Crystal & System & Functional & Result \\
\hline
first transition state in the aqueous oxidation of the Si-Si bond of Si(SiH3)(PH2)(OH)-SiH3 (a cluster model of silicon with phosphorus) by H2O2 & 3 further explicit waters, etchant at 1 mol/L, multistep oxidation; at this point: Si-O forms and 2 H transfers & B3LYP-D4/C-PCM & d(Si–Si) for the bond to the leaving group 2.367 Å; magnitude of the imaginary wavenumber 191 cm⁻¹; forming Si–O bond distance 1.983 Å; forming bond–leaving group bond angle 85 degrees \\
the intermediate in the aqueous cleavage of the Si-Si bond of Si(SiH3)(OH)2-SiH3 (a cluster model of silicon) by HF with acetic acid & 3 further explicit waters, etchant at 1 mol/L, its parts already together, associative path; at this point: adduct & B3LYP-D4/C-PCM & d(Si–Si) for the bond to the leaving group 2.355 Å; silicon–fluorine distance in the new bond 1.834 Å; angle between the newly formed bond and the leaving-group bond 85 degrees \\
second transition state in the aqueous cleavage of the Si-Si bond of SiH(OH)-SiH2 in the ring SiH(OH)(SiH2)4 (a cluster model of amorphous silicon) by HF & 3 further explicit waters, etchant at 1 mol/L, associative path; at this point: Si-Si breaks & B3LYP-D4/C-PCM & d(Si–Si) for the bond to the leaving group 3.467 Å; magnitude of the imaginary wavenumber 56 cm⁻¹ \\
third transition state in the aqueous cleavage of the Si-Si bond of SiH2(OH)-SiH2F (a cluster model of silicon) by OH⁻ & 3 further explicit waters, etchant at 1 mol/L, associative path; at this point: H transfer & B3LYP-D4/C-PCM & d(Si–Si) for the bond to the leaving group 3.989 Å; magnitude of the imaginary wavenumber 1093 cm⁻¹ \\
first transition state in the aqueous oxidation of the Si-Si bond of SiH2(OH)-Si(SiH3)3 (a cluster model of silicon) by HO2⁻ & 3 further explicit waters, etchant at 1 mol/L, multistep oxidation; at this point: Si-O forms & B3LYP-D4/C-PCM & d(Si–Si) for the bond to the leaving group 2.342 Å; magnitude of the imaginary wavenumber 83 cm⁻¹; forming Si–O bond distance 2.442 Å; forming bond–leaving group bond angle 84 degrees \\
first intermediate in the aqueous oxidation of the Si-Si bond of SiH2(OH)-Si(SiH3)(GeH3)2 (a cluster model of SiGe) by H2O2 & 3 further explicit waters, etchant at 1 mol/L, multistep oxidation; at this point: adduct & B3LYP-D4/C-PCM & d(Si–Si) for the bond to the leaving group 2.392 Å \\
the first transition state in the aqueous cleavage of the Si-Si bond of SiH2(OH)-SiH(SiH3)2 (a cluster model of silicon) by OH⁻ & 3 further explicit waters, etchant at 1 mol/L, direct path with no adduct; at this point: Si-O forms, Si-Si breaks and H transfer & B3LYP-D4/C-PCM & d(Si–Si) for the bond to the leaving group 2.422 Å; magnitude of the imaginary wavenumber 311 cm⁻¹; forming Si–O bond distance 2.209 Å; forming bond–leaving group bond angle 172 degrees \\
the first intermediate in the aqueous cleavage of the Si-Si bond of SiH3-SiH3 (a cluster model of silicon) by OH⁻ & 3 further explicit waters, etchant at 1 mol/L, associative path; at this point: adduct & B3LYP-D4/C-PCM & d(Si–Si) for the bond to the leaving group 2.355 Å; silicon–oxygen distance in the new bond 1.913 Å; angle between the newly formed bond and the leaving-group bond 94 degrees \\
first intermediate in the aqueous cleavage of the Si-Si bond of SiH2(OH)-SiH2SiH3 (a cluster model of silicon) by OH⁻ & 3 further explicit waters, etchant at 1 mol/L, associative path; at this point: adduct & B3LYP-D4/C-PCM & d(Si–Si) for the bond to the leaving group 2.376 Å \\
the second transition state in the aqueous cleavage of the Si-Si bond of SiF2-Si on an edge of a ten-atom cage cut from silicon and capped with H, as on a (100) face (a cluster model of silicon) by HF & 3 further explicit waters, etchant at 1 mol/L, associative path; at this point: Si-Si breaks and 2 H transfers & B3LYP-D4/C-PCM & d(Si–Si) for the bond to the leaving group 4.415 Å; magnitude of the imaginary wavenumber 384 cm⁻¹ \\
intermediate in the aqueous cleavage of the Si-Si bond of Si(AsH2)(SiH3)(OH)-SiH3 (a cluster model of silicon with arsenic) by HF & 3 further explicit waters, etchant at 1 mol/L, associative path; at this point: adduct & B3LYP-D4/C-PCM & d(Si–Si) for the bond to the leaving group 2.350 Å; silicon–fluorine distance in the new bond 1.781 Å; angle between the newly formed bond and the leaving-group bond 93 degrees \\
first transition state in the aqueous oxidation of the Si-Si bond of SiH2(OH)-SiH(SiH3)2 (a cluster model of silicon) by HO2⁻ & 3 further explicit waters, etchant at 1 mol/L, multistep oxidation; at this point: Si-O forms & B3LYP-D4/C-PCM & d(Si–Si) for the bond to the leaving group 2.345 Å; magnitude of the imaginary wavenumber 88 cm⁻¹; forming Si–O bond distance 2.334 Å; forming bond–leaving group bond angle 81 degrees \\